Formula & Case & Theory & Remark & C 1s BE (vs. E$_{vac}$ of the adsorbate-free surface, one-point calibration to experiment) [eV] \\
\hline
am-SiO$_{2}$ with a surface concentration of 4.1 Si-CH$_{3}$ moieties per nm² & surface C atom (bonded to 3 H, and to C of the adsorbate; 1.1 Å above the adsorbate-free surface's top heavy atom) beside reacted HCOOH (turned into C2H5O2 (with CH3 from the slab, on Si)), coverage = 0.69/nm2 & HSE06 ΔSCF on r2SCAN+rVV10 geometries & its lab check passed, but had no case like this; one small patch, and a learned potential made the glass; other products may be lower & 290.34 \\